compound, space group, functional, remark, calculated energy band gap [eV]
CsVF3, "Pm-3m, no. 221", r2SCAN+U, -, 3.65
Rb2PrDyTe4, "P2/m, no. 10", HSE06, 4f levels left out, 1.89
Sr2Zr7O16, "R-3, no. 148", HSE06, -, 5.67
orthorhombic potassium thioantimonate, -, HSE06, -, 3.40
Cs2U(BO3)2, R-3m, HSE06, -, 3.05
PuRhGa, "P-62m, no. 189", r2SCAN, -, 0.00
Ce2Rh3Bi5, "Cmc2_1, no. 36", HSE06, -, 0.00
Fr3MnH6, "Fm-3m, no. 225", HSE06, -, 0.00
Rb2CdGaSb2, "Ibam, no. 72", HSE06, -, 0.00
Fr2YbI4, "I4/mmm, no. 139", HSE06, -, 3.04
Ba4Ta2O9, C2/c, HSE06, -, 4.98
RbNdW2O8, "C2/c, no. 15", HSE06, 4f levels left out, 5.30
Sr2CoPdO5, "Cmc2_1, no. 36", r2SCAN+U, -, 0.40
Mg2Pd4Sn3, "C2/m, no. 12", HSE06, -, 0.00
YCuSbO, P4/nmm, r2SCAN, -, 0.00
SiPF, R3m, HSE06, -, 3.35